With PET-OMat-S (machine-learned potential), we obtain for hcp Au [P63/mmc] (+0.8% biaxial strain in the (11-20) plane) a lowest optical phonon frequency at Γ (imaginary shown as negative) of 27.90 cm⁻¹.

Calculations on VN [P-6m2] (on the lattice of WN) with MACE-MPA-0 (machine-learned potential) yield a lowest optical phonon frequency at Γ (imaginary shown as negative) of 288.3 cm⁻¹.

Calculations on GeZr2O6 [C2] with DFT-PBE yield a lowest optical phonon frequency at Γ (imaginary shown as negative) of 66.99 cm⁻¹.

Calculations on zincblende Si₀.₅Ge₀.₅ (under biaxial strain of +1.6% in the (110) plane, other dimensions fixed) with DFT-PBE yield a lowest optical phonon frequency at Γ (imaginary shown as negative) of 381.9 cm⁻¹.